1. Au2 Ga3 Y3 [Cmcm]: r2SCAN meta-GGA V/N 21.4 Å3/atom
2. Ge2 Tc1 Th1 [Pnma], (010) facet: r2SCAN+rVV10 E_surf 1.63 J/m²
3. Sb1 Se1 [Cmce]: HSE06 hybrid DFT calculated bandgap energy 0.61 eV
4. Ca3Ga11 [Immm]: r2SCAN meta-GGA average energy of a set of vacancies 0.23 eV
5. Ag2 Ba1 Te2 [Pnma]: HSE06 with spin-orbit coupling where it matters, at 300 K hole density-of-states effective mass (HSE06) 0.47 mₑ
6. Br1 O4 Sc3 [Pmmn]: HSE06 hybrid DFT calculated bandgap energy 3.64 eV
7. F5 K2 Mo1 [C2/c]: r2SCAN+U V/N 17.6 Å3/atom
8. rhombohedral arsenic: optB86b-vdW enthalpy of formation 0.00 eV per atom [measured: As (γ, yellow, cubic): formation enthalpy = 3.5 kcal/mol (298 K, relative to gray alpha As)]